DFT results

formula; space group; functional; result; lab value
In2Y3Zn3; No. 63; DFT (r2SCAN); "nearest neighbours (Zn–Zn) 2.49 Å; nearest neighbours (Zn–In) 2.68 Å; nearest neighbours (Y–Zn) 3.07 Å"; -
C8H6O6Pb; No. 2; r2SCAN+rVV10; "bulk over shear modulus 2.14; longitudinal sound speed 4.01 km/s; transverse sound speed 2.15 km/s; mean sound speed 2.40 km/s; Debye temperature 335 K; minimum lattice thermal conductivity 1.0 W/(m K)"; -
Sc2ZrC2; R-3m; DFT (r2SCAN); "interband ε2 (3 eV) 9.2; interband ε2 (5 eV) 7.0"; -
La3N6V2; No. 139; DFT (r2SCAN); "colour CIELAB (L*) 66; colour CIELAB (a*) 2; colour CIELAB (b*) -3; colour CIELAB (C*) 4"; -
B2GaNiO6; No. 2; r2SCAN+U; "bulk over shear modulus 1.74; longitudinal sound speed 8.14 km/s; transverse sound speed 4.65 km/s; mean sound speed 5.16 km/s; Debye temperature 754 K; minimum lattice thermal conductivity 2.3 W/(m K)"; -
CaI6Li2Mn; No. 146; hybrid DFT (HSE06); calculated band gap 4.2 eV; -
zirconium trisulfide; No. 63; r2SCAN+rVV10; calculated band gap 1.3 eV; ZrS3 (monoclinic, P21/m): optical gap = 2.17 eV (single crystal, optical transmission)
C14H16N2S4; No. 15; hybrid DFT (HSE06); "calculated least direct gap 4.41 eV; calculated band gap with spin-orbit coupling 4.39 eV"; -
Al2SnBr8; C2/m; r2SCAN + SOC; "valence spin splitting 0.00 meV; valence spin splitting coefficient α 0.00 eV Å; conduction spin splitting 0.00 meV; conduction spin splitting coefficient α 0.00 eV Å"; -
AlAuCu; No. 107; DFT (r2SCAN); "states at the Fermi level per eV per atom of its element (Cu 3d) 0.065; states at the Fermi level per eV per atom of its element (Au 5d) 0.055; states at the Fermi level per eV per atom of its element (Al 3p) 0.26"; -
calcium magnesium metasilicate; No. 15; DFT (r2SCAN); "hole mass (at 3° from c) 2.4 m_e; hole mass (at 3° from the normal to the bc plane) 23 m_e; hole mass (along b) 31 m_e"; -
Ba2Bi3P2Sr5; No. 139; r2SCAN+rVV10; mean interband ε2 from 800 to 2500 nm 4.3; -
strontium metasilicate; No. 167; DFT (r2SCAN); distance to the next valence band 0.00 eV; -
AuCo4Hf; No. 216; DFT (r2SCAN); "colour CIELAB (L*) 78; colour CIELAB (a*) 0.00; colour CIELAB (b*) 3; colour CIELAB (C*) 3"; -
LiMn2O10P2; No. 1; r2SCAN+U; volume 11 Å³ per atom; -
BiMnNaSe3; No. 11; r2SCAN+rVV10; "mean Bader basin volume (Na) 10.4 Å³; mean Bader basin volume (Bi) 24.0 Å³; mean Bader basin volume (Mn) 14.2 Å³; mean Bader basin volume (Se) 36.7 Å³"; -
EuO16Ta6; No. 38; DFT (r2SCAN); "plasma frequency 0.52 eV; rms Fermi velocity 0.96 ×10⁵ m/s; resistivity times mean free path 277 ×10⁻¹⁶ Ω m²; lowest plasma frequency 0.26 eV; highest plasma frequency 0.82 eV; resistivity times mean free path along best axis 125 ×10⁻¹⁶ Ω m²"; -
Br3FLi4; No. 31; hybrid DFT (HSE06); "calculated least direct gap 6.03 eV; calculated band gap with spin-orbit coupling 5.84 eV; calculated least direct gap with spin-orbit coupling 5.89 eV"; -
CaO7Si2U; No. 5; r2SCAN+U; site moments (U) 1.69 μB; -
ZrCo2Ni4; I4/mmm; DFT (r2SCAN); "interband ε2 (0.5 eV) 104; interband ε2 (0.75 eV) 78; interband ε2 (1 eV) 56; interband ε2 (1.25 eV) 45; interband ε2 (1.5 eV) 34; interband ε2 (2 eV) 27"; -
ZnC4N2H4I2; No. 11; hybrid DFT (HSE06); calculated band gap 2.7 eV; -
PdPtSr6; No. 38; r2SCAN+rVV10; "colour CIELAB (L*) 80; colour CIELAB (a*) -1; colour CIELAB (b*) 16; colour CIELAB (C*) 16"; -
Sr3Bi2Te2S4; R-3m; r2SCAN+rVV10 shifted to the HSE06 gap; "refractive index at long wavelengths 3.00; electronic permittivity 8.99; refractive index at 589 nm 3.68; birefringence at long wavelengths 0.154; birefringence at 589 nm 0.477; onset of direct absorption at 1 per μm 1.91 eV"; -
Ag2SSe2Sn; No. 36; r2SCAN+rVV10 shifted to the HSE06 gap; "calculated onset above band gap 0.09 eV; onset of direct absorption at 10 per μm 1.85 eV; direct absorption at 589 nm 18 per μm; efficiency of an ideal solar cell 0.5 μm thick by direct absorption 24.9 %"; -
BaF8K2Y; No. 119; DFT (r2SCAN); "mean Bader basin volume (K) 18.8 Å³; mean Bader basin volume (Ba) 24.2 Å³; mean Bader basin volume (Y) 12.0 Å³; mean Bader basin volume (F) 16.1 Å³"; -
BiSe3Y; No. 160; HSE06 + SOC; mean electron effective mass 0.47 electron masses; -
Ag6Pt; No. 166; DFT (r2SCAN); "absorption of a small sphere in water (400 to 700 nm) 29 μm²/μm³; absorption of a small sphere in water (700 to 1350 nm) 2.7 μm²/μm³"; -
Sn5Te6; No. 166; r2SCAN+rVV10; "unscreened plasma energy of free electrons 2.77 eV; least unscreened plasma energy over polarisations 2.45 eV; sunlight absorbed by an opaque piece 43 %; daylight through a 10 nm film 10 %; mean interband ε2 from 800 to 2500 nm 13"; -
AcGaZrO5; C2/c; DFT (r2SCAN); "electron density of states mass 0.46 m_e; effective density of conduction states at 300 K 7.7e+18 per cm³; distance to the next conduction band 0.47 eV; hole mass 3.0 m_e; hole density of states mass 6.8 m_e; effective density of valence states at 300 K 4.4e+20 per cm³"; -
Cr2K2MnSe6; No. 12; r2SCAN+rVV10; magnetisation 0.39 T; -
AuLa2Se; No. 63; r2SCAN+rVV10; "field gradient Vzz (Se) 1.33 ×10²¹ V/m²; field gradient's asymmetry (Se) 0.21"; -
C15H11Cl2N3O2S; P-1; r2SCAN+rVV10 shifted to the HSE06 gap; "onset of direct absorption at 1 per μm 3.74 eV; calculated onset above band gap 0.06 eV; onset of direct absorption at 10 per μm 3.74 eV; direct absorption at 589 nm 0.00 per μm; efficiency of an ideal solar cell 0.5 μm thick by direct absorption 0.4 %"; -